DFT results

| Formula | Symmetry | Case | Method | Remark | Result |
|---|---|---|---|---|---|
| triclinic ordered Hf0.5Zr0.5O2 | P-1, No. 2 | B incorporated on the Hf sublattice, alloy with ordered site occupancies | r2SCAN with HSE06 band edges + a polaron self-interaction correction | such peaks were too low in GaN; this method missed its lab check on levels | emission peak if radiative (electron capture at charge 0) 3.00 eV |
| o-HfO2 | Pca21, No. 29 | H incorporated on the O sublattice, substitutional site 4a, first coordination shell 4 × Hf and 3 × O, average site-to-neighbour distance 2.33 Å | r2SCAN with HSE06 band edges | the carriers may be the host's own; such peaks were too low in GaN; this method missed its lab check on levels | emission peak if radiative (hole capture at charge -1) 3.35 eV |
| 4H-SiC | P63mc | Pt on Si's site, on the 2b site with 4 C neighbours at a mean 1.89 Å | r2SCAN with HSE06 band edges | such peaks were too low in GaN | emission peak if radiative (electron capture at charge +1) 1.50 eV |
| 2H-MoS2 | - | Pb incorporated on the Mo sublattice | r2SCAN+rVV10 with HSE06 band edges | such peaks were too low in GaN | emission peak if radiative (hole capture at charge -2) 0.93 eV |
| 2H-WS2 | P63/mmc, No. 194 | Mn at an interstitial site | r2SCAN+rVV10 with HSE06 band edges | a lower state may be missing; a charge may not be stable; such peaks were too low in GaN | emission peak if radiative (hole capture at charge +1) 0.95 eV |
| wurtzite CdSe | P63mc, No. 186 | Sb incorporated on the Cd sublattice | r2SCAN+rVV10 with HSE06 band edges | a charge may not be stable; such peaks were too low in GaN | emission peak if radiative (electron capture at charge +2) 1.12 eV |
| zinc-blende GaP | F-43m | interstitial Mg | r2SCAN with HSE06 band edges | a lower state may be missing; such peaks were too low in GaN | emission peak if radiative (hole capture at charge 0) 0.72 eV |
| 2H-MoTe2 | P63/mmc | B on Te's site | r2SCAN+rVV10 with HSE06 band edges | such peaks were too low in GaN | emission peak if radiative (electron capture at charge 0) 0.64 eV |
| rutile SnO2 | P42/mnm, No. 136 | Er incorporated on the Sn sublattice | r2SCAN with HSE06 band edges + a polaron self-interaction correction | such peaks were too low in GaN; this method missed its lab check on levels | emission peak if radiative (electron capture at charge 0) 0.94 eV |
| ferroelectric orthorhombic ZrO2 | - | Au incorporated on the Zr sublattice | r2SCAN with HSE06 band edges | such peaks were too low in GaN | emission peak if radiative (hole capture at charge -2) 1.99 eV |
| monoclinic ordered Ga0.125Al0.875N | Cm, No. 8 | Mo incorporated on the Al sublattice, chemically ordered alloy, 4b site, 4 N neighbors, mean bond length 1.89 Å | r2SCAN with HSE06 band edges | such peaks were too low in GaN | emission peak if radiative (electron capture at charge +2) 2.84 eV |
| sinoite (Si2ON2) | - | Au at an interstitial site | r2SCAN with HSE06 band edges | a lower state may be missing; the carriers may be the host's own; such peaks were too low in GaN | emission peak if radiative (hole capture at charge 0) 2.62 eV |
| wurtzite AlN | - | Au incorporated on the Al sublattice | r2SCAN with HSE06 band edges | such peaks were too low in GaN | emission peak if radiative (hole capture at charge -2) 2.42 eV |
| wurtzite CdS | P63mc, No. 186 | Zr incorporated on the Cd sublattice | r2SCAN+rVV10 with HSE06 band edges + a polaron self-interaction correction | such peaks were too low in GaN | emission peak if radiative (hole capture at charge +1) 1.40 eV |
| alpha-Al2O3 | R-3c, No. 167 | vanadium incorporated on the Al sublattice | r2SCAN with HSE06 band edges | such peaks were too low in GaN; this method missed its lab check on levels | emission peak if radiative (electron capture at charge +1) 3.91 eV |
| C | Fd-3m | Pt on C's site | r2SCAN with HSE06 band edges | such peaks were too low in GaN | emission peak if radiative (electron capture at charge +1) 2.36 eV |
| tetragonal ordered Ge0.25Si0.75 | P-4m2, No. 115 | vanadium incorporated on the Si sublattice, ordered alloy, Wyckoff 2g, site coordination 2 Si + 2 Ge, d_avg = 2.38 Å | r2SCAN with HSE06 band edges | such peaks were too low in GaN; this method missed its lab check on levels | emission peak if radiative (electron capture at charge 0) 0.66 eV |
| cuprite Cu2O | - | Zn incorporated on the Cu sublattice | r2SCAN with HSE06 band edges | such peaks were too low in GaN; this method missed its lab check on levels | emission peak if radiative (hole capture at charge 0) 1.21 eV |
| monoclinic ordered Sc0.125Al0.875N | Cm, No. 8 | Si incorporated on the N sublattice, ordered-alloy cell, site 2a, Al coordination number 4, mean interatomic distance to these Al atoms 1.94 Å | r2SCAN with HSE06 band edges | such peaks were too low in GaN; this method missed its lab check on levels | emission peak if radiative (hole capture at charge -1) 2.20 eV |
| B-Ta2O5 | C2/c | Zr on Ta's site | r2SCAN with HSE06 band edges + a polaron self-interaction correction | a charge may not be stable; such peaks were too low in GaN; this method missed its lab check on levels | emission peak if radiative (electron capture at charge 0) 2.72 eV |
| cubic Dy2O3 | Ia-3, No. 206 | Zn at an interstitial site | r2SCAN with HSE06 band edges | a lower state may be missing; such peaks were too low in GaN | emission peak if radiative (hole capture at charge 0) 2.65 eV |
| trigonal LiNbO3 | - | F incorporated on the O sublattice | r2SCAN with HSE06 band edges + a polaron self-interaction correction | such peaks were too low in GaN; this method missed its lab check on levels | emission peak if radiative (hole capture at charge 0) 3.69 eV |
| monoclinic ordered In0.125Al0.875N | Cm, No. 8 | Au incorporated on the Al sublattice, chemically ordered alloy, 4b site, 4 N neighbors, mean bond length 1.90 Å | r2SCAN with HSE06 band edges | a lower state may be missing; such peaks were too low in GaN | emission peak if radiative (electron capture at charge 0) 2.14 eV |
| 2H-MoSe2 | P63/mmc, No. 194 | C incorporated on the Mo sublattice | r2SCAN+rVV10 with HSE06 band edges | such peaks were too low in GaN | emission peak if radiative (electron capture at charge 0) 0.82 eV |